Computed values

Cd2STe [Cm, #8] by GGA-PBE => N(E) within ~0.2 eV of E_F 0.177 states/eV per atom, mean carrier speed at the Fermi energy 5.003 10⁵ m/s
CaPbHf2O6 [Pmm2] by MACE-MPA-0 (machine-learned potential) => volume 14.3 A^3/atom